TaRe (100) (space group Cmmm, orthorhombic), 7.9 Å thick by LDA -> avg. NN distance r_NN 2.619 Å, film thickness (nucleus to nucleus) 6.216 Å, shortest interatomic distance 2.561 Å
FeNiB2 (010) (space group P21/m, monoclinic), 9.1 Å thick by PBEsol (remark: doubtful) -> avg. NN distance r_NN 1.919 Å, film thickness (nucleus to nucleus) 7.451 Å, shortest interatomic distance 1.755 Å
C14 Be2Fe (space group P63/mmc), (10-10) surface, 10.8 Å film by PBEsol -> avg. NN distance r_NN 2.142 Å, film thickness (nucleus to nucleus) 9.806 Å, shortest interatomic distance 1.961 Å
NiCuSb2 (space group P-3m1), (11-20) surface, 4.0 Å film by r2SCAN -> avg. NN distance r_NN 2.467 Å, film thickness (nucleus to nucleus) 2.335 Å, shortest interatomic distance 2.449 Å
MnFe2Ni3 (110) (space group Pmmm, orthorhombic), 8.1 Å thick by PBEsol -> avg. NN distance r_NN 2.418 Å, film thickness (nucleus to nucleus) 6.527 Å, shortest interatomic distance 2.380 Å
Zn2STe (11-20) (space group P3m1, trigonal), 4.0 Å thick by PBEsol -> avg. NN distance r_NN 2.322 Å, film thickness (nucleus to nucleus) 2.857 Å, shortest interatomic distance 2.243 Å
PbSiC2 (11-20) (space group P3m1, trigonal), 5.1 Å thick by PBE -> avg. NN distance r_NN 1.851 Å, film thickness (nucleus to nucleus) 4.089 Å, shortest interatomic distance 1.476 Å
HfWO4 (001) (space group P21, monoclinic), 10.3 Å thick by PBEsol -> avg. NN distance r_NN 2.005 Å, film thickness (nucleus to nucleus) 9.365 Å, shortest interatomic distance 1.912 Å